Calculated properties

formula & system & method & remark & result \\
\hline
CH3C(CH)NC* → CH3CCH* + CN* on Ni/Si-terminated NiSi(111) & - & harmonic transition-state theory on r2SCAN+rVV10//rev-vdW-DF2 & the same calculation in rev-vdW-DF2 missed its lab check on barriers & log10 of the reverse rate constant in s⁻¹ at 300 °C, per site at unit coverages 0.8 \\
formation of Mo(NH2)* and I* from Mo(NH2)I* on the Mo/N-terminated β-Mo2N(001) slab & - & harmonic transition-state theory on optB88-vdW//rev-vdW-DF2 & the same calculation in rev-vdW-DF2 missed its lab check on barriers & log10 of the reverse rate constant in s⁻¹ at 300 °C, per site at unit coverages 11.6 \\
the reaction SiHF2* → SiHF* + F* on Si-terminated hexagonal MoSi2(10-11) & - & harmonic transition-state theory on r2SCAN+rVV10//rev-vdW-DF2 & the same calculation in rev-vdW-DF2 missed its lab check on barriers & log10 of the reverse rate constant in s⁻¹ at 300 °C, per site at unit coverages 10.3 \\
the reaction AlI3* → AlI2* + I* on Al/Co-terminated CoAl(110) & - & harmonic transition-state theory on RPBE//rev-vdW-DF2 & a bond is so stretched that an adsorbate may be little more than its pieces; it probably has a faster way to split & log10 of the reverse rate constant in s⁻¹ at 300 °C, per site at unit coverages 6.2 \\
the reaction Al(CH2CHCH2)(C2H5)2* → Al(CH2CHCH2)(C2H5)* + C2H5* on Al/Rh-terminated RhAl(110) & - & harmonic transition-state theory on r2SCAN+rVV10//rev-vdW-DF2 & the same calculation in rev-vdW-DF2 missed its lab check on barriers; a bond is so stretched that an adsorbate may be little more than its pieces & log10 of the reverse rate constant in s⁻¹ at 300 °C, per site at unit coverages 8.7 \\
SiF2I2* dissociation to SiF2I* + I* on Ni-terminated δ-Ni2Si(100) (cell axes ordered b < a < c) & - & harmonic transition-state theory on r2SCAN+rVV10//rev-vdW-DF2 & the same calculation in rev-vdW-DF2 missed its lab check on barriers; a bond is so stretched that an adsorbate may be little more than its pieces & log10 of the reverse rate constant in s⁻¹ at 300 °C, per site at unit coverages -8.2 \\
the reaction ZnO* → Zn* + O* on Ru(0001) & - & harmonic transition-state theory on r2SCAN+rVV10//rev-vdW-DF2 & the same calculation in rev-vdW-DF2 missed its lab check on barriers; no saddle, as the path falls straight to the products; a reactant or product has no intact minimum & log10 of the reverse rate constant in s⁻¹ at 300 °C, per site at unit coverages 7.7 \\
reaction step from MoO2Cl2* and AlH3* to AlH3Cl* and MoO2Cl* on the Mo(110) facet & - & harmonic transition-state theory on RPBE//rev-vdW-DF2 & a bond is so stretched that an adsorbate may be little more than its pieces; only an estimate, as no saddle converged & log10 of the reverse rate constant in s⁻¹ at 300 °C, per site at unit coverages -4.3 \\
*IrH(CO)4 + *O → *IrH(CO)3 + *CO2 on Ir(111) & - & harmonic transition-state theory on rev-vdW-DF2 & this method missed its lab check on barriers; only an estimate, as no saddle converged; a reactant or product has no intact minimum & log10 of the reverse rate constant in s⁻¹ at 300 °C, per site at unit coverages 6.5 \\
reaction I2* → 2 I* on Ru/Si-terminated CsCl-type RuSi(110) & - & harmonic transition-state theory on RPBE//rev-vdW-DF2 & no saddle, as the path falls straight to the products; a reactant or product has no intact minimum & log10 of the reverse rate constant in s⁻¹ at 300 °C, per site at unit coverages 1.8 \\
dissociation of adsorbed Ti(NH3)Cl4 into adsorbed Ti(NH3)Cl3 and Cl on the N/Ti-terminated TiN(100) surface & - & harmonic transition-state theory on rev-vdW-DF2 & this method missed its lab check on barriers; a lower minimum than the products' lies just after the saddle & log10 of the reverse rate constant in s⁻¹ at 300 °C, per site at unit coverages 10.3 \\
surface-mediated loss of the CH3N(CH3)CH2C(CH3)O ligand, Cu(CH3N(CH3)CH2C(CH3)O)* → Cu* + CH3N(CH3)CH2C(CH3)O*, on Al-terminated θ-CuAl2(001) & - & harmonic transition-state theory on RPBE//rev-vdW-DF2 & the surface itself rearranges; the saddle has no imaginary mode on a rigid slab & log10 of the reverse rate constant in s⁻¹ at 300 °C, per site at unit coverages 8.0 \\
surface reaction AlH3I* → AlH3* + I* on the Al-terminated γ-TiAl(110) surface & - & harmonic transition-state theory on RPBE//rev-vdW-DF2 & - & log10 of the reverse rate constant in s⁻¹ at 300 °C, per site at unit coverages 11.4 \\
C–C bond scission (C2* → 2 C*) on the Al–Sc-terminated (111) surface of Al3Sc & - & harmonic transition-state theory on optB88-vdW//rev-vdW-DF2 & the same calculation in rev-vdW-DF2 missed its lab check on barriers; an adsorbed atom has sunk below the surface & log10 of the reverse rate constant in s⁻¹ at 300 °C, per site at unit coverages -2.7 \\
CH3NH* dissociation into CH2NH* and H* on the Si-terminated C49-TiSi2(021) surface (a < c < b) & - & harmonic transition-state theory on rev-vdW-DF2 & this method missed its lab check on barriers; the surface itself rearranges & log10 of the reverse rate constant in s⁻¹ at 300 °C, per site at unit coverages 5.6 \\
reaction Ti(C2H5)CpCl2* → Ti(C2H4)CpCl2* + H* on Al-terminated Al3Ti(110) & - & harmonic transition-state theory on rev-vdW-DF2 & this method missed its lab check on barriers; the barrier may be too low, as DFT didn't follow the whole path; the barrier may be far too high, as the path may not begin at the reactant's lowest pose & log10 of the reverse rate constant in s⁻¹ at 300 °C, per site at unit coverages 8.8 \\
surface reaction CO2_ads → CO_ads + O_ads on Rh(111) with 6.0 × 10¹⁴ cm⁻² of preadsorbed O & in-plane cell area 1.01 nm² & harmonic transition-state theory on RPBE//rev-vdW-DF2 & the barrier may be too high, as the path starts above the reactants' lowest state & log10 of the reverse rate constant in s⁻¹ at 300 °C, per site at unit coverages 0.5; log10(sr) at 300 °C, with sr the reactive sticking coefficient without blocking by the layer -20.0 \\
surface decomposition of HCHO* to HCO* + H* on the Al termination of Al3Ta(110) & - & harmonic transition-state theory on rev-vdW-DF2 & this method missed its lab check on barriers; a lower minimum than the products' lies just after the saddle & log10 of the reverse rate constant in s⁻¹ at 300 °C, per site at unit coverages 11.9 \\
WO(OH)Cl2* → WO2Cl2* + H* on W(110) & - & harmonic transition-state theory on rev-vdW-DF2 & this method missed its lab check on barriers; a pose with a barely broken bond is lower & log10 of the reverse rate constant in s⁻¹ at 300 °C, per site at unit coverages 2.2 \\
reaction AlH(CH3)2* → AlH(CH3)* + CH3* on Al/Ni-terminated NiAl(110) precovered with 8.5 CO per nm² & in-plane cell area 0.94 nm² & harmonic transition-state theory on RPBE//rev-vdW-DF2 & the layer rearranges into a higher form than its reference, and a lower one may exist & log10 of the reverse rate constant in s⁻¹ at 300 °C, per site at unit coverages 11.0 \\
surface reaction MoF5(ads) + SiCl3(ads) → MoF4(ads) + SiCl3F(ads) on Si-terminated Mo3Si(110) & - & harmonic transition-state theory on rev-vdW-DF2 & this method missed its lab check on barriers; a bond is so stretched that an adsorbate may be little more than its pieces; further bonds break past the saddle & log10 of the reverse rate constant in s⁻¹ at 300 °C, per site at unit coverages 5.4 \\
cyclo[CH2CH2CH2CH2CH2]* → cyclo[CH2CH2CH2CH2CH]* + H* on the Si-terminated (10-12) surface of NbSi2 & - & harmonic transition-state theory on RPBE//rev-vdW-DF2 & - & log10 of the reverse rate constant in s⁻¹ at 300 °C, per site at unit coverages -0.5; log10 of the fraction of gas-phase collisions with the surface that lead to reaction at 300 °C -18.8 \\
bond scission of adsorbed CHNH2 that gives NH2* and CH* on the Si-terminated (10-12) surface of TaSi2 & - & harmonic transition-state theory on rev-vdW-DF2 & this method missed its lab check on barriers & log10 of the reverse rate constant in s⁻¹ at 300 °C, per site at unit coverages -6.4 \\
bond scission of adsorbed Ru(PF3)3 that gives Ru(PF3)2* and PF3* on the Al-terminated (100) surface of RuAl & - & harmonic transition-state theory on rev-vdW-DF2 & this method missed its lab check on barriers; an adsorbate has partly split; the barrier may be too low, as DFT didn't follow the whole path & log10 of the reverse rate constant in s⁻¹ at 300 °C, per site at unit coverages 0.2 \\
SiCl3N(C(CH3)(NCH3))(CH3)* → SiCl2N(C(CH3)(NCH3))(CH3)* + Cl* on the Si-terminated IrSi(011) surface (b < a < c) & - & harmonic transition-state theory on rev-vdW-DF2 & this method missed its lab check on barriers; DFT didn't follow the whole path & log10 of the reverse rate constant in s⁻¹ at 300 °C, per site at unit coverages -9.2; log10 of the fraction of gas-phase collisions with the surface that lead to reaction at 300 °C 0.0 \\